Computed values

hybrid DFT (HSE06) predicts that PdAgSn$_{6}$ [R$\bar{3}$] has a theoretical VBM–CBM gap of 0.0 eV.
hybrid DFT (HSE06) predicts that Mg$_{2}$Zn$_{5}$S$_{5}$Se$_{2}$ [Cm] has a theoretical VBM–CBM gap of 3.1 eV.
LDA (VWN) predicts that Sc4RuCu2Zn [R-3m] has a theoretical VBM–CBM gap of 0.0 eV.
hybrid DFT (HSE06) gives Hf$_{2}$ZrScNb$_{4}$ [Cm] a theoretical VBM–CBM gap of 0.0 eV.
GW (G0W0 from PBEsol) gives hcp Al [P63/mmc] a theoretical VBM–CBM gap of 0.0 eV. In the lab, Al (phase not stated) shows a band gap of 0 eV (a metal, no gap).
GW (G0W0 from r²SCAN) predicts that TlAuCdS$_{2}$ [P2/c] has a theoretical VBM–CBM gap of 1.4 eV.
DFT (r2SCAN) predicts that Nb$_{4}$MoGe$_{3}$ [I4/mcm] has a theoretical VBM–CBM gap of 0.0 eV.
PBEsol+DMFT gives Fe$_{3}$CoNi$_{8}$ [Cmmm] a theoretical VBM–CBM gap of 0.0 eV.
DFT (r2SCAN) gives PbZnTe$_{2}$ [R$\bar{3}$m] a theoretical VBM–CBM gap of 0.0 eV.
revPBE0 predicts that Li$_{2}$UO$_{4}$ [Cmmm] (remark: doubtful: it relaxed to a cell whose proportions differ from the given one's by over 8%) has a theoretical VBM–CBM gap of 4.8 eV.
HSE06+D3(BJ) gives C4N4O4Sn [P21/c] a theoretical VBM–CBM gap of 5.7 eV.
PBE0 gives Cs$_{4}$Mg$_{2}$Cd$_{2}$Sb$_{3}$As [Fmm2] (pressurized to 1.5 GPa) a theoretical VBM–CBM gap of 1.5 eV.